r²SCAN+rVV10 predicts that the band of the skeletal bend at CH bonded to two C and Mg (mixed with the bend of CH bonded to two C and Mg; the higher in wavenumber of 2 such; 2 modes per cell) at the reacting site after the step O-SiMe3* + MgCp2 → O-Mg(C5H5)* + Si(C5H5)Me3 (earlier: SiMe3(NMe2) binds at O-H and loses NMe2 as HNMe2) on α-cristobalite SiO2(101) surface with 4.9 single silanol groups per nm² (1.6 nm² per periodic cell) (remark: the product may have lower forms) has a participation of the named motion in the band of 54 %.
r²SCAN+rVV10 predicts that the band of the antisymmetric deformation of SiH3 bonded to O (mixed with the umbrella of SiH3 bonded to O; Si-O stretch of O bonded to Ga and Si; the higher in wavenumber of 2 such; one mode per cell) at the reacting site before the step O-SiH3* + H2O → O-SiH2(OH)* + H2 (earlier: SiH3(NiPr2) binds at O-H and loses NiPr2 as HNiPr2) on amorphous InGaZnO4 surface model (OH coverage = 6.9 nm⁻²) (1.2 nm² per periodic cell) (remark: one small patch, and a learned potential made the glass) has a participation of the named motion in the band of 42 %.
r²SCAN+rVV10 gives the band of the twist of CH2 bonded to two C (mixed with the rock of CH3 bonded to C; bend of CH bonded to two C and Ru; one mode per cell) at the reacting site after the step N-H* + Ru(EtCp)(dmpd) → N-Ru(EtCp)* + Hdmpd (dmpd = 2,4-dimethylpentadienyl) on β-Si3N4(0001) surface terminated with 6.0 NH2 and 6.0 NH per nm² (1.5 nm² per periodic cell) (remark: the product may have lower forms) a participation of the named motion in the band of 50 %.
r²SCAN+rVV10 predicts that the band of the Si-C stretch of CH bonded to two C and Si (mixed with the motion of the slab's own bonds; one mode per cell) at the reacting site after the step Si-H* + CoCp2 → Si-C5H5* + CoH(C5H5) on hydrogen-terminated silicon (100)-(2×1) with one hydrogen atom at each end of every dimer (1.2 nm² per periodic cell) (remark: the product may have lower forms; less sure, as it couples to atoms that were held) has a participation of the named motion in the band of 42 %.
r²SCAN+rVV10 predicts that the band of the umbrella of CH3 bonded to three Mo (mixed with the antisymmetric deformation of CH3 bonded to three Mo; one mode per cell) at the reacting site after the step GaMe3 → GaMe2* + Me* on clean Mo(110) surface (1.1 nm² per periodic cell) (remark: the product may have lower forms) has a participation of the named motion in the band of 70 %.
r²SCAN+rVV10 gives the band of the bend of OH bonded to Hf and Zr (mixed with the Hf-O stretch of OH bonded to Hf and Zr; the lower in wavenumber of 2 such; one mode per cell) at the reacting site after the step O-H* + HfCl4 → O-HfCl3* + HCl on hydroxylated (-111) surface of monoclinic ZrO2 with 4.5 bridging OH groups per nm² (1.3 nm² per periodic cell) (remark: the product may have lower forms) a participation of the named motion in the band of 42 %.
r²SCAN+rVV10 predicts that the band of the rock of CH3 bonded to Si (mixed with the antisymmetric Si-C stretch of CH3 bonded to Si; the 3rd highest in wavenumber of 3 such; 3 modes per cell) at the reacting site after the step SiMe3(NMe2) → SiMe3* + NMe2* on Ru(0001) + 1/4 ML O (hcp hollows, 2×2) (1.0 nm² per periodic cell) (remark: the product may have lower forms) has a participation of the named motion in the band of 67 %.
r²SCAN+rVV10 gives the band of the skeletal bend at CH bonded to two C and Ru (2 modes per cell) at the reacting site after the step Ru(chd)(CO)3 → Ru(chd)(CO)2* + CO (chd = 1,3-cyclohexadiene) on hydroxylated α-Al2O3(0001) surface with 15.3 bridging OH groups per nm² (1.4 nm² per periodic cell) (remark: the product may have lower forms) a participation of the named motion in the band of 47 %.
r²SCAN+rVV10 gives the band of the bend of OH bonded to Al and Hf (the higher in wavenumber of 2 such; one mode per cell) at the reacting site after the step O-H* + AlEt3 → O-AlEt2* + C2H6 on hydroxyl-terminated monoclinic HfO2(-111) with 2.3 terminal and 2.3 bridged OH per nm² (1.3 nm² per periodic cell) (remark: the product may have lower forms) a participation of the named motion in the band of 76 %.
r²SCAN+rVV10 gives the band of the skeletal bend at C bonded to three C and Ru (mixed with the rock of CH3 bonded to C; the higher in wavenumber of 2 such; one mode per cell) at the reacting site after the step Ru(dmbd)(CO)3 → Ru(dmbd)(CO)2* + CO* (dmbd = 2,3-dimethylbutadiene) on bare Al(111) (1.1 nm² cell) (remark: the product may have lower forms) a participation of the named motion in the band of 57 %.
r²SCAN+rVV10 predicts that the band of the torsion of OH bonded to Ga (mixed with the Ga-O stretch of OH bonded to two Ga; the lower in wavenumber of 2 such; 2 modes per cell) on hydroxylated β-Ga2O3(010) (5.8 terminal OH/nm², 5.8 bridging OH/nm²) (1.4 nm² per periodic cell) (remark: noisy force constants; less sure, as it couples to atoms that were held) has a participation of the named motion in the band of 60 %.
r²SCAN+rVV10 predicts that the band of the wag of SiH2 bonded to C and Si (mixed with the rock of CH3 bonded to Si; Si-C stretch of CH3 bonded to Si; one mode per cell) at the reacting site after the step SiH3CH3(g) → SiH2CH3* + H* (at the two atoms of one dimer (bare Si and bare Si)) on clean Si0.25Ge0.75(001)-2×1 (2.5 nm² per periodic cell) (remark: the product may have lower forms) has a participation of the named motion in the band of 39 %.